Simulation summary

When Ag2NiGeSe4 [I-4] (spins alternating (001) planes) is calculated with DFT-HSE06 (remark: doubtful), the calculated band gap is 1.0 eV.

When NiAl2S4 [C2/m] is calculated with DFT-PBEsol (remark: not the ground state; doubtful), the calculated band gap is 0.0 eV.

We ran PBE0 on MgGaSiN3 [Cc] (+2% equibiaxial strain in (001), other strain components zero) and found that its calculated band gap is 5.3 eV.

When CaCo2Pb2 [I4/mmm] is calculated with LAK, the calculated band gap is 0.0 eV.

When Na2BaSiSe4 [I-42m] is calculated with WC, the calculated band gap is 2.4 eV.

When BiTeSe3 [P21/m] is calculated with BEEF-vdW, the calculated band gap is 0.0 eV.

When Co3Cu [P-6m2] is calculated with DFT-r2SCAN, the calculated band gap is 0.0 eV.

We ran HSE12 on RbAuTeSe2 [C2/c] and found that its calculated band gap is 2.2 eV.

When Mn5MoSi2 [P-4m2] is calculated with DFT-PBEsol, the calculated band gap is 0.0 eV.

When Hg2SnSiP4 [Fmm2] is calculated with GW (G0W0@HSE06), the calculated band gap is 0.5 eV.

We ran DFT-PBEsol on Y6AsBi3Sb2 [C2] (+3% uniaxial strain along [100]) and found that its calculated band gap is 0.0 eV.

We ran DFT-HSE06 on MnReIr8 [P4/m] (ferromagnetic alignment) and found that its calculated band gap is 0.0 eV.